Calculated properties

GaN, point defect Au<sub>Ga</sub>, charge 0, spin 1, about Cs symmetry, nucleus: Ga with 4 N at 1.93 to 1.95 Å, 3.34 Å from the atom with the most spin / HSE06 hybrid DFT (remark: the ground state is unsure; the isotropic part lacks core polarization) / ⁶⁹Ga isotropic hyperfine coupling -22.4 MHz / ⁶⁹Ga anisotropic hyperfine parameter b (A∥ = a + 2b) 0.88 MHz
zinc-blende GaAs (F-43m), Ga on As's site next to interstitial H, charge 0, spin 1/2, about Cs symmetry, nucleus: Ga with 4 As at 2.45 to 2.47 Å, 6.22 Å from the atom with the most spin, mean of 2 alike / r2SCAN on HSE06 geometries (remark: the isotropic part lacks core polarization; in a test radical the isotropic part was over 25% off the all-electron value) / ⁶⁹Ga isotropic hyperfine coupling 30.7 MHz / ⁶⁹Ga anisotropic hyperfine parameter b (A∥ = a + 2b) 5.91 MHz
α-Al<sub>2</sub>O<sub>3</sub>, La<sub>Al</sub>-Ga<sub>Al</sub>, charge +1, spin 1/2, about C1 symmetry, nucleus: Ga with 5 O at 1.82 to 2.12 Å, part of the defect, 2.36 Å from the atom with the most spin / r2SCAN on HSE06 geometries (remark: the isotropic part lacks core polarization; in a test radical the isotropic part was over 25% off the all-electron value) / ⁶⁹Ga isotropic hyperfine coupling -44.8 MHz / ⁶⁹Ga anisotropic hyperfine parameter b (A∥ = a + 2b) -1.28 MHz
GaP, V<sub>Ga</sub>-N<sub>P</sub>, charge -1, spin 1, about C3v symmetry, nucleus: Ga with 4 P at 2.34 to 2.37 Å, 2.34 Å from the atom with the most spin, mean of 3 alike / r2SCAN on HSE06 geometries (remark: the isotropic part lacks core polarization; in a test radical the isotropic part was over 25% off the all-electron value) / ⁶⁹Ga isotropic hyperfine coupling -21.2 MHz / ⁶⁹Ga anisotropic hyperfine parameter b (A∥ = a + 2b) 0.68 MHz
β-Ga<sub>2</sub>O<sub>3</sub> (C2/m, monoclinic), Li<sub>Ga</sub>-Cl<sub>O</sub>, charge +1, spin 1, on the Ga site with 4 O at a mean 1.84 Å and the O site with 3 Ga at a mean 1.91 Å, about Cs symmetry, nucleus: Ga with 6 O at 1.93 to 2.07 Å, 1.99 Å from the atom with the most spin, mean of 2 alike / r2SCAN on HSE06 geometries (remark: the isotropic part lacks core polarization; in a test radical the isotropic part was over 25% off the all-electron value) / ⁶⁹Ga isotropic hyperfine coupling -30.1 MHz / ⁶⁹Ga anisotropic hyperfine parameter b (A∥ = a + 2b) -0.30 MHz
Ge, V<sub>Ge</sub>-Ga<sub>Ge</sub>, at the measured lattice, charge 0, spin 1/2, about Cs symmetry, nucleus: Ga with 3 Ge at 2.42 to 2.43 Å, part of the defect, 3.98 Å from the atom with the most spin / r2SCAN on HSE06 geometries (remark: sensitive to the k-mesh; the isotropic part lacks core polarization; in a test radical the isotropic part was over 25% off the all-electron value) / ⁶⁹Ga isotropic hyperfine coupling 11.7 MHz / ⁶⁹Ga anisotropic hyperfine parameter b (A∥ = a + 2b) 0.78 MHz